Calculated properties

When the (1 1 0) cubic FeRuZrSc surface in F-43m, #216 (thickness t = 11.1 Å) is calculated with DFT-r2SCAN (remark: doubtful), the work function is 4.2 eV.

We ran DFT-HSE06 on the (10-11) surface of Cu2SnP2 in P-3m1 (5.9 Å film) and found that its work function is 4.9 eV.

When the (0 0 1) filled beta-Mn-type Pd2Mo3N surface (thickness t = 6.8 Å) is calculated with HSE03, the work function is 4.3 eV.

When the (1 1 0) tetragonal CuNi2Ru surface in P4/mmm, #123 (thickness t = 7.3 Å) is calculated with DFT-r2SCAN, the work function is 4.8 eV.

When the (11-20) rhombohedral TaZr3C2N2 surface in R-3m, #166 (thickness t = 6.4 Å) is calculated with DFT-PBEsol, the work function is 3.4 eV.

When the (1 1 0) tetragonal Pd2Ti3Hf surface in P4mm, #99 (thickness t = 4.4 Å) is calculated with r2SCAN+rVV10, the work function is 4.2 eV.

When the (1 1 0) tetragonal Rh2NbCa surface in P4/mmm, #123 (thickness t = 6.7 Å) is calculated with DFT-PBEsol, the work function is 3.7 eV.

We ran DFT-PBEsol on the (1 0 0) tetragonal GaRhSr surface in P4/nmm, #129 (thickness t = 17.4 Å) and found that its work function is 3.0 eV.

When the (1 0 0) monoclinic Cu3Pt2Co2 surface in C2/m, #12 (thickness t = 10.2 Å) is calculated with HISS, the work function is 4.9 eV.

We ran HSE12s on the (11-20) hexagonal SnZr4PN2 surface in P-6m2, #187 (thickness t = 5.0 Å) and found that its work function is 3.4 eV.

We ran DFT-PBEsol on a neutral Se-on-In antisite defect in a sheet of InSb2Se (supercell of 36 atoms) (remark: doubtful) and found that its work function is 5.3 eV.

We ran WC on the (11-20) rhombohedral GaIn4Te3Se2 surface in R-3m, #166 (thickness t = 4.2 Å) and found that its work function is 4.6 eV.

When the (11-20) rhombohedral NiRhTi2Sb2 surface in R3m, #160 (thickness t = 6.3 Å) is calculated with DFT-r2SCAN, the work function is 4.2 eV.

We ran DFT-PBEsol on the (11-20) rhombohedral Cu2RhBa surface in R-3m, #166 (thickness t = 6.4 Å) and found that its work function is 3.4 eV.

When the (0 1 0) orthorhombic In4PdIrBa2 surface in Amm2, #38 (thickness t = 9.0 Å) is calculated with DFT-r2SCAN, the work function is 3.3 eV.

When the (0 0 1) orthorhombic Sn3Au3K surface in Pmmn, #59 (thickness t = 9.3 Å) is calculated with DFT-PBEsol, the work function is 4.4 eV.

When the (1 0 1) tetragonal CaBa8 surface in I4/mmm, #139 (thickness t = 11.2 Å) is calculated with DFT-r2SCAN, the work function is 2.2 eV.

When the (1 0 0) TiAl3-type Ni3Ta surface (thickness t = 5.4 Å) is calculated with DFT-r2SCAN, the work function is 4.5 eV.

We ran DFT-HSE06 on a thin (111)-oriented layer of In8ZnAg3 (thickness ≈ 11 Å, Al substituted for the outermost In) and found that its work function is 4.2 eV.

When the (0 0 1) orthorhombic AgMgBa surface in Pnma, #62 (thickness t = 9.0 Å) is calculated with DFT-PBEsol, the work function is 2.3 eV.

When the (10-10) trigonal Pt2Sc3 surface in P-3m1, #164 (thickness t = 11.8 Å) is calculated with DFT-PBEsol, the work function is 3.8 eV.

We ran DFT-r2SCAN on the (10-10) rhombohedral SnZn3Y4 surface in R-3m, #166 (thickness t = 7.3 Å) and found that its work function is 3.3 eV.

When a thin (110)-oriented layer of Ir2Sc3Mg (ca. 9 Å thick, in the ordered crystal's own setting) is calculated with DFT-PBEsol, the work function is 3.7 eV.

We ran vdW-DF3-opt2 on the (1 1 0) monoclinic K3Sb2 surface in C2/c, #15 (thickness t = 12.9 Å) and found that its work function is 2.7 eV.